tetragonal CuVF6 (I4/mmm) by r2SCAN → 3d-projected electron count per Cu site in the occupied bands 9.0, copper 3d band centre (filled states only, valence band top at zero) -2.76 eV, 3d-projected electron count per V site in the occupied bands 2.7, vanadium 3d band centre (filled states only, valence band top at zero) -4.35 eV, 2p-projected electron count per F site in the occupied bands 5.6, fluorine 2p band centre (filled states only, valence band top at zero) -4.74 eV
tetragonal Sr2CaZn4Ga3 (P-4m2) by r2SCAN → bare intraband plasma frequency ħω_p 4.31 eV, unscreened plasma energy (minimum over polarisation directions) 3.84 eV, energy of the lowest plasmon mode 11.70 eV, localised surface plasmon Q factor (−ε_1/ε_2) for 633 nm light 0.11, total solar absorptance of an opaque surface 38 %, daylight transmittance of a 10 nm film 23 %
monoclinic YAgAu3 (P2_1/m) by r2SCAN → Y 4d partial density of states at the Fermi level per eV per Y atom 0.69, Ag 4d partial density of states at the Fermi level per eV per Ag atom 0.035, Au 5d partial density of states at the Fermi level per eV per Au atom 0.052
Ba2AcPaAs4 (P2/m) by r2SCAN+rVV10 → theoretical lowest direct bandgap 0.51 eV, theoretical fundamental gap including spin–orbit effects 0.30 eV
NbNi2Ir (P4/mmm) by r2SCAN → R at λ = 450 nm 62 %, R at λ = 550 nm 68 %, R at λ = 633 nm 66 %, R at λ = 650 nm 66 %
tetragonal CoNi2PdN (P4/mmm) by r2SCAN → mean Co Bader volume 9.7 Å³, mean Ni Bader volume 9.9 Å³, mean Pd Bader volume 16.5 Å³, mean N Bader volume 7.9 Å³
C7H12Cl2O (P-1) by r2SCAN+rVV10 → V_zz at the O nucleus -17.8 ×10²¹ V/m², asymmetry parameter η of the O EFG tensor 0.27, O quadrupolar coupling constant C_Q (absolute value) 11.0 MHz, maximum oxygen nuclear quadrupole resonance (NQR) frequency 3.26 MHz
rhombohedral Cs2LiCu3F12 (R-3m) by r2SCAN → 5p-projected electron count per Cs site in the occupied bands 6.0, cesium 5p band centre (filled states only, valence band top at zero) -4.73 eV, 3d-projected electron count per Cu site in the occupied bands 8.7, copper 3d band centre (filled states only, valence band top at zero) -3.53 eV, 2p-projected electron count per F site in the occupied bands 5.7, fluorine 2p band centre (filled states only, valence band top at zero) -2.23 eV
monoclinic MnFe2(PO4)3 (C2/c) by HSE06 → theoretical band-gap energy 2.25 eV
Y3Ru4Ga4 (I-43m) by r2SCAN → wavelength of the dip in R(λ) 510 nm, reflectance at the dip 43 %
tetragonal La3Ti2O4N3 (I-4m2) by r2SCAN → elastic constant C11 305 GPa, elastic constant C12 126 GPa, elastic constant C13 129 GPa, elastic constant C33 285 GPa, elastic constant C44 102 GPa, elastic constant C66 110 GPa
AgHg2I (R3m) by r2SCAN+rVV10 → E_hull 120 meV per atom, cohesive energy 1.56 eV atom⁻¹, density ρ 7.73 g/cc, heat of formation with spin-orbit effects included -0.007 eV atom⁻¹
monoclinic K2Be2Si3O9 (P2_1/c) by r2SCAN shifted to the HSE06 gap → direct absorption onset at α = 1 μm⁻¹ 7.65 eV, theoretical absorption edge offset above E_g 0.99 eV, direct absorption onset at α = 10 μm⁻¹ 8.65 eV, direct optical absorption coefficient α at λ = 589 nm 0.00 per μm, limiting efficiency of a 0.5-micrometre-thick solar cell based on the direct absorption spectrum 0.0 %
monoclinic LaVO2(IO3)4·H2O (P2_1) by r2SCAN with spin–orbit coupling → r2SCAN E_g w/ SOC 3.10 eV
trigonal BaPtSeO6 (P312) by r2SCAN → theoretical spin-orbit-corrected direct band-gap energy 2.33 eV
monoclinic La4IrPSe2 (P2/m) by r2SCAN+rVV10 → atomic volume 27.9 Å^3/atom